Formula; Symmetry; Method; V/N [Å3/atom]
ScMn2Al4; I4/mmm; rVV10; 15.1
BeCd3S4; I-42m; r²SCAN; 22.1
YRh2PdGa4; R-3m; PET-MAD-S 1.6 (machine-learned potential); 16.4
Ca2PtO4; Pbam; r²SCAN+rVV10; 12.4
Ti4CrAlN2; P-6m2; GGA-PBEsol; 12.5
Ag2SbTe2Se; Cmc21; GGA-PBEsol; 28.7
Sc4Cu3AgO8; Imm2; r²SCAN; 13.1
In4GaP3Sb2; Imm2; PET-MAD-S 1.6 (machine-learned potential); 28.0
Mo5WGe6Si6; Amm2; GGA-PBEsol; 14.1
LaYMg4Cd2; P4/mmm; HSE12; 24.2
Sr3SiS; Imma; vdW-DF; 35.9
MgVGe; P4/nmm; MACE-MPA-0 (machine-learned potential); 16.8
La3CSb; Pm-3m; SOGGA; 26.4
Ag5Pd3Al; Imm2; GGA-PBEsol; 15.6
CuPtCo2O4; P2/m; GGA-PBEsol; 9.9
Mg2LaAu4Zn; R-3m; r²SCAN; 20.1
Cs2SO3; P-3m1; GGA-PBEsol; 23.0
BaRhCu2; R-3m; GGA-PBEsol; 20.9
FeCo3Ni12; Amm2; GGA-PBEsol; 10.5
MgMoSe4; P2/c; PET-OMAD-S (machine-learned potential); 22.7
TaNb3B4; Pm-3m; r²SCAN; 12.2
YMoW3Cu3O12; R-3; r²SCAN; 10.9
BaIr2GaSn; P4/nmm; GGA-PBEsol; 21.2
LiMoOsAl; F-43m; r²SCAN; 13.8
Y2CuGa; P4/mmm; r²SCAN+SOC; 21.8
Ga5P2Sb3; Imm2; r²SCAN; 25.1
NaLiMnBr4; I-4; PET-OMat-S (machine-learned potential); 34.0
Zr4VN4; I4/m; PET-OMat-S (machine-learned potential); 12.7
CsK2Br3; I4/mmm; HSEsol; 39.8
KCN; Pmmn; HSE; 23.1
SrLa5Au6; Cmmm; GGA-PBEsol; 25.9
K5Li3O4; P-43m; GGA-PBEsol; 17.3